Calculations on an O atom (bonded to 1 In and 3 Zn at 1.91 to 2.12 Å) (the lower in coupling of 2 such) in amorphous ternary oxide containing indium and zinc in a mole ratio of 1 to 2 (defect-free, melt-quenched sample 7) with r²SCAN (remark: such values missed their lab check; a learned potential made the glass) yield a ¹⁷O quadrupolar coupling constant C_Q of 2.90 MHz and an electric field gradient asymmetry parameter of 0.64.
With LAK with a full core hole on r²SCAN geometries, we obtain for an O atom (neighbours Zn at 1.92 Å (which has 4 O), Zn at 1.98 Å (4 O), In at 2.05 Å (6 O), In at 2.10 Å (5 O)) in amorphous ternary oxide containing indium and zinc in a mole ratio of 1 to 3 (defect-free, melt-quenched sample 5, broadened by 1 eV, energy scale aligned to the experimental peak of ZnO) (remark: such values missed their lab check; a learned potential made the glass) a leading-edge position of the O K-edge XAS at σ_abs = 0.25 Mb of 531.90 eV, an O K-edge XAS centroid (528–548 eV) of 538.97 eV, an O K-edge XANES peak energy (peak 1 of 3) of 533.7 eV, an O K-edge XAS peak position (peak 2 of 3) of 540.1 eV and an energy of the 3rd of 3 peaks in the O K-edge XAS spectrum of 546.4 eV.
Calculations on the band of the Mo-S stretch of SH bonded to Mo (mixed with the Mo-Cl stretch of Cl bonded to Mo; one mode per cell) at the reacting site after the step O-MoCl4* + H2S → O-MoCl3(SH)* + HCl (earlier: MoCl5 binds at O-H and loses Cl as HCl) on hydroxylated α-cristobalite SiO2(101) (single silanols, 4.9 OH/nm²) (1.6 nm² surface cell) with PBEsol (remark: such values missed their lab check in r2SCAN+rVV10; the product may have lower forms) yield a harmonic frequency of 427 1/cm.
With HSE06, we obtain for an antimony substitutional on zinc in ordered Mg0.125Zn0.875Se in F-43m, No. 216 (ordered alloy, Wyckoff position 4b, coordinated by 4 Se at an average distance of 2.47 Å) a closest antimony–selenium distance, charge state +2 of 2.65 Å, an off-center distance of the Sb dopant, charge state +2 of 0.00 Å, a closest antimony–selenium distance, charge state +1 of 2.69 Å, an off-center distance of the Sb dopant, charge state +1 of 0.14 Å, a closest antimony–selenium distance, charge state 0 of 2.72 Å and an off-center distance of the Sb dopant, charge state 0 of 0.79 Å.
With r²SCAN with half a core hole, we obtain for a hydroxyl's O at interstitial H (charge +1) in amorphous 3:1:2 indium-gallium-zinc oxide (remark: such values missed their lab check; a learned potential made the glass; some sites aren't minima in HSE06; some sites include a lasting rearrangement of the glass) an O K-edge onset (σ = 0.25 Mb, 1 eV broadening, calibrated to expt. ZnO peak, avg. of 29 sites) of 533.50 eV, a minimum O K-edge absorption onset over 29 sites (cross-section threshold 0.25 Mb, 1 eV broadening, calibrated to the measured ZnO peak) of 532.54 eV, a maximum O K-edge absorption onset over 29 sites (cross-section threshold 0.25 Mb, 1 eV broadening, calibrated to the measured ZnO peak) of 534.56 eV, a 1σ width of the distribution of O K-edge absorption onset energies over 29 sites of 0.46 eV, an O K-edge XAS onset energy averaged over the 3 sites coordinated by 2 In (at a cross section of 0.25 Mb, broadened by 1 eV, aligned to the experimental ZnO peak) of 533.41 eV and an average O K-edge XAS onset for the 9 atoms with 2 In and 1 Zn nearest neighbors (σ_abs = 0.25 Mb, 1 eV broadening, calibrated against the measured peak of ZnO) of 533.45 eV.
With r²SCAN-D4//ωB97X-D3(BJ), we obtain for the gas-phase ion-pair formation e⁻ + LaEt2(OH) → LaEt(OH)⁺ (rearranged) + C2H5⁻ + e⁻ (remark: not checked against measurements) a thermochemical onset at 0 K of 7.52 eV.
Calculations on a Si dangling bond (backed by three C) with N in place of the Si near the interface of nitrided SiO2 on the polar faces of 4H-SiC (d = 0.7 Å into 4H-SiC, interface 1, 4H-SiC (0001) (Si face)/nitrided SiO2) with HISS (remark: one site in one model; shallow levels aren't counted) yield a stable charge state q at EF = EV (4H-SiC) of 1 e and a stable defect charge in the n-type limit (EF = E_CBM) of 4H-SiC of -1 e.
With r²SCAN+rVV10 on rev-vdW-DF2 geometries, we obtain for an ordered monolayer of the phosphonic acid C6H7O3P (R-PO(OH)2 → RPO3H* + ½ H2, R = phenyl) on bare β-Mo2N(001) (3.69 molecules per nm², 2 per cell) (remark: this kind of calculation missed its lab check; r2SCAN+rVV10's magnetism here may be an artefact; such changes were mostly too negative; protons moved, so the layer isn't quite the equation's product) a work function difference (coated minus uncoated) of -1.17 eV.
With r²SCAN, we obtain for Pb-doped GaSb (F-43m, 5.5×10²⁰ cm⁻³, 3.12% of Ga sites substituted) (periodically arranged neutral impurities, cell dimensions from r2SCAN+rVV10 for the undoped crystal, no spin-orbit interaction) (remark: not checked against measurements; its carriers are neither clearly free nor bound) a doping-induced valence band edge shift (aligned at the host cores) of -0.012 eV, a spectral weight retained by the valence band edge of 99 %, a Pb contribution to the valence band maximum of 0.9 %, a ΔE_CBM (doped minus undoped, host cores aligned) of -0.061 eV, a conduction-band-edge spectral weight after doping of 98 % and a Pb-projected weight of the conduction-band edge of 3.1 %.
With HISS, we obtain for P on Ge's site next to a vacancy of Ge in zinc-blende SiGe in F-43m (an ordered alloy, net spin 0 μB at charge +1 and 1 μB at charge 0, in a metastable form at charge 0) (remark: the same atoms are lower as another defect; such values missed their lab check) a photoluminescence linewidth at 0 K for recombination of a conduction-band electron with the defect in charge state +1 of 0.12 eV.
Calculations on SiGe:Cd (F-43m, [Cd] = 1.5×10²¹ cm⁻³, 6.25% of the Ge sublattice) (ordered alloy, neutral dopants in a periodic supercell, undoped r2SCAN lattice parameters) with r²SCAN (remark: not checked against measurements) yield a spin–orbit coupling (SOC) contribution to the depth of EF below the valence band top for the pure host with rigid bands at the same hole density of 0.057 eV.
Calculations on w-ZnO:Cd with Cd at 8.33% of cation sites ((0001) film, biaxial strain ε = 0%, one quasi-random cation arrangement in a Zn44Cd4O48 cell) with r²SCAN+rVV10 (remark: not checked against measurements) yield an ε11^S (static, ⊥ c) of 9.04 and an ε33^S (static) of 9.87.
With ωB97X-D3(BJ), we obtain for the transition state of the gas-phase abstraction Co(tmeda)Cl2 + O → Co(CH3N(CH2)CH2CH2N(CH3)CH3)Cl2 + OH (quartet path; tmeda: tetramethylethylenediamine) a magnitude of the imaginary vibrational frequency of 1749 1/cm, a cobalt–oxygen interatomic distance for the additional bond joining the reactants of 1.76 Å, a Co-O Mayer bond order (extra bond between the reactants) of 1.08, a net charge of the first reactant fragment from Hirshfeld population analysis of 0.27 e and a net spin population on the first reactant fragment of 2.42.
With r²SCAN+rVV10, we obtain for the reaction Si2H6(g) → SiH3* + SiH3* (dissociative adsorption; SiH3 goes to the N atom and SiH3 to the Ga atom) at two bonded surface atoms (bare Ga and bare N) on bare GaN (11-20) surface (cell area 1.14 nm²) (remark: its k-points omit Γ, so the gap may be too wide) a top of the slab's occupied states referenced to vacuum before the step of -6.22 eV, an E_LUMO of the slab vs. vacuum (before the step) of -3.12 eV, a vacuum-aligned highest occupied eigenvalue of the slab in the final state without any gas-phase product of -5.69 eV and a vacuum-referenced LUMO level of the slab after the step and desorption of any gaseous product of -3.05 eV.
With HSE06, we obtain for F_O in amorphous In-Ga-Zn-O (In:Ga:Zn = 2:1:2) (oxygen position formerly bound to one gallium (1.90 Å) and three zinc atoms (2.05, 2.05, 2.05 Å)) (remark: a learned potential made the glass; not checked against measurements; one site in one model) a Fermi level, counted upwards from the conduction band minimum, at which the ion takes two electrons and parts into a neutral O vacancy and a distant ion (charge +1) of 0.92 eV.
With r²SCAN ΔSCF on r²SCAN+rVV10 geometries, we obtain for a C atom (bonded to O and 2 C; one of 2 alike) of intact adsorbed Ru(acac)3 on Mo(110) (clean surface) (0.65 nm⁻² coverage) (remark: not checked against measurements; partly dissociated, with a bond stretched by over 18%; at best metastable, as a reacted form is lower; a charge-transfer final state, so the main line may lie higher) a C 1s BE shift from C with 4 bonded H neighbors in CH4 vapor (WF of the adsorbate-free surface added) of -0.20 eV and a final-state (FS) term of the C 1s CLS (ref. C bound to 4 H in CH4 gas, adsorbate-free surface WF added) of -4.27 eV.